Computed values

LiMg (space group P-6m2) by SevenNet-l3i5 (machine-learned potential) → formation energy per atom -0.02 eV/atom
RbSiH3 (space group P21/m) by WC → formation energy per atom -0.22 eV/atom
Ti₂Pt (space group No. 139) by MS2 (remark: doubtful: it includes the strain energy of another functional's geometry) → formation energy per atom -0.71 eV/atom
HfCu₃Se₃S (space group No. 160) by AM05 → formation energy per atom -0.54 eV/atom
Sr₃Mg₂As₄ (space group No. 12) by LDA (remark: doubtful: it includes the strain energy of another functional's geometry) → formation energy per atom -1.01 eV/atom
Bi₂Sc₂AlN₅ (space group No. 160) by PBEsol → formation energy per atom -0.63 eV/atom
InAl₃N₂Sb₂ (space group No. 160) by HSE06 → formation energy per atom -0.07 eV/atom
TaRhCo₄ (space group No. 216) by LDA (remark: doubtful: it includes the strain energy of another functional's geometry) → formation energy per atom -0.17 eV/atom
PtCu₂Sn₂ (space group No. 187) by rVV10 → formation energy per atom -0.07 eV/atom
YPt₂Al₃ (space group No. 191) by vdW-DF3-opt2 → formation energy per atom -1.01 eV/atom
ScCoPdIn (space group No. 216) by optB88-vdW → formation energy per atom -0.51 eV/atom
HgZnC4N4S4 (space group I-4) by vdW-DF3-opt1 (remark: doubtful: it relaxed to a cell whose proportions differ from the given one's by over 8%) → formation energy per atom 0.08 eV/atom
Ga4P3Sb (space group I-42m) by PET-OMat-S (machine-learned potential) → formation energy per atom -0.31 eV/atom
TaTiWMo (space group No. 99) by SCAN+rVV10 → formation energy per atom -0.06 eV/atom
TaRhNi (space group No. 194) by RPA@r2SCAN (remark: doubtful: it includes the strain energy of another functional's geometry) → formation energy per atom -0.39 eV/atom
Nb2S5 (space group C2/c) by vdW-DF3-opt2 (remark: doubtful: it includes the strain energy of another functional's geometry) → formation energy per atom -0.86 eV/atom